DFT results

Calculations on AlIn$_{4}$GaP$_{4}$As$_{2}$ in Cm with hybrid DFT (HSE06) yield an excess enthalpy over a mechanical mixture of Cm In$_{5}$GaP$_{4}$As$_{2}$ and Cm Al$_{5}$GaP$_{4}$As$_{2}$ of 17.36 meV/atom.